## Hf3MoTc2Ge3 in Amm2
linear response in r2SCAN results
e-ph coupling parameter λ from the r²SCAN meta-GGA: 0.44

## wurtzite ZnS in No. 186
r²SCAN results
electronic contribution to the dielectric constant: 5.38
frequency of the lowest-lying optic mode at the zone centre: 72 1/cm
highest optical phonon frequency for q → 0 including the nonanalytic term: 343 1/cm
polar coupling factor 1/ε(∞) − 1/ε(0): 0.0668
experiment: ZnS (phase not stated): electronic permittivity 5.2 (optical dielectric constant)

## Rh1 Sc1 Te1 in No. 216
optB86b-vdW results
cell volume per atom: 20.6 Å³/atom

## In1 Te1 in No. 156
r2SCAN+rVV10 results
formation energy: -0.32 eV atom⁻¹
experiment: In1 Te1 (I4/mcm): formation enthalpy -17.2 kcal/mol, or -0.373 eV/atom (298 K)